Formula & Space group & Case & Theory & Result \\
\hline
Pd3In2Ga2 & Immm & - & DFT (r2SCAN) & states at the Fermi level 0.31 per eV per atom \\
6H-perovskite Ba3CoSb2O9 & - & 121Sb Mössbauer spectrum & DFT (r2SCAN) & isomer shift against InSb (Sb) 7.56 mm/s; quadrupole coupling (Sb) -0.69 mm/s; field gradient Vzz (Sb) 1.57 ×10²¹ V/m²; field gradient's asymmetry (Sb) 0.12 \\
TaRh9Sn2 & P4/mmm & - & DFT (r2SCAN) & plasma frequency 4.24 eV; rms Fermi velocity 4.03 ×10⁵ m/s; resistivity times mean free path 11.5 ×10⁻¹⁶ Ω m²; lowest plasma frequency 3.31 eV; highest plasma frequency 4.63 eV; resistivity times mean free path along best axis 9.74 ×10⁻¹⁶ Ω m² \\
Ba3LaB24 & P4/mmm & - & DFT (r2SCAN) & elastic constant (C11) 426 GPa; elastic constant (C12) 25.9 GPa; elastic constant (C13) 25.6 GPa; elastic constant (C33) 421 GPa; elastic constant (C44) 111 GPa; elastic constant (C66) 113 GPa \\
AcNiPuO6 & P312 & - & r2SCAN+U & sizes of spin moments (with spin-orbit coupling, Ni) 1.67 μB; sizes of spin moments (with spin-orbit coupling, Pu) 1.07 μB \\
Y3ScC2 & C2/m & - & r2SCAN+rVV10 & resistivity times mean free path along worst axis 83.9 ×10⁻¹⁶ Ω m²; spin polarisation of current 3 % \\
Li3SrOsN3 & R-3 & 189Os Mössbauer spectrum & DFT (r2SCAN) & isomer shift against a source of ¹⁸⁹Ir (Os) -1.68 mm/s \\
Ba2MgTaO6 & Fm-3m & - & DFT (r2SCAN) & interband ε2 (0.5 eV) 6.2; interband ε2 (0.75 eV) 3.2; interband ε2 (1 eV) 0.99; interband ε2 (1.25 eV) 0.45; interband ε2 (1.5 eV) 0.34; interband ε2 (2 eV) 0.11 \\
Ru2MnSi & P4/mmm & - & DFT (r2SCAN) & colour CIELAB (L*) 76; colour CIELAB (a*) 1; colour CIELAB (b*) 2; colour CIELAB (C*) 2 \\
Pd8Au2Ge & C2/m & - & DFT (r2SCAN) & states at the Fermi level 0.60 per eV per atom \\
Tl2AgBr3Cl & Amm2 & - & hybrid DFT (HSE06) & computed band gap 0.81 eV \\
Ac6NpO12 & R-3 & - & DFT (r2SCAN) & nearest neighbours (Np–O) 2.09 Å; nearest neighbours (Ac–O) 2.44 Å \\
NH4NO3 & P-421m & - & hybrid DFT (HSE06) & computed least direct gap 5.62 eV; computed band gap with spin-orbit coupling 5.19 eV \\
Rb2KPuO5 & Immm & - & r2SCAN+U & net moment 0.00 μB/atom \\
HfIrAl & Pnma & - & DFT (r2SCAN) & volume 17.0 Å³/atom \\
V4W3Rh & Pmmm & - & DFT (r2SCAN) & energy of formation -0.18 eV/atom \\
ScAg3 & Pmmn & - & DFT (r2SCAN) & colour CIELAB (L*) 77; colour CIELAB (a*) 1; colour CIELAB (b*) 13; colour CIELAB (C*) 13 \\
Ca2Ir3AuGe4 & P-4m2 & - & DFT (r2SCAN) & mean Bader basin volume (Ca) 13.3 Å³; mean Bader basin volume (Ir) 24.2 Å³; mean Bader basin volume (Au) 22.0 Å³; mean Bader basin volume (Ge) 15.9 Å³ \\
Rh3Zn2Sb & P-3m1 & - & DFT (r2SCAN) & nearest neighbours (Rh–Zn) 2.57 Å; nearest neighbours (Rh–Sb) 2.65 Å \\
Cu3MnS4 & Pmn21 & - & DFT (r2SCAN) & electrons per atom (filled shells, Cu 3d) 9.6; band centre from the Fermi level (filled shells, Cu 3d) -2.63 eV; electrons per atom (filled shells, Mn 3d) 5.4; band centre from the Fermi level (filled shells, Mn 3d) -2.98 eV; electrons per atom (filled shells, S 3p) 4.8; band centre from the Fermi level (filled shells, S 3p) -3.73 eV \\
V8Al3 & C2/m & - & DFT (r2SCAN) & nearest neighbours (V–V) 2.48 Å; nearest neighbours (Al–Al) 2.57 Å \\
PdSBrCl & P-1 & - & r2SCAN+rVV10 & mean Bader charge (Pd) 0.53 e; mean Bader charge (S) -0.03 e; mean Bader charge (Br) -0.04 e; mean Bader charge (Cl) -0.46 e \\
VMn3Ir4 & Pmmm & - & DFT (r2SCAN) & field gradient Vzz (V) -1.26 ×10²¹ V/m²; field gradient's asymmetry (V) 0.88; quadrupole coupling size (V) 1.59 MHz; highest NQR line (V) 0.312 MHz \\
C10H12N2O3S & P-1 & - & r2SCAN+rVV10 shifted to the HSE06 gap & refractive index at long wavelengths 1.85; electronic permittivity 3.44; refractive index at 589 nm 1.95; birefringence at long wavelengths 0.461; birefringence at 589 nm 0.603; Abbe number 9.2 \\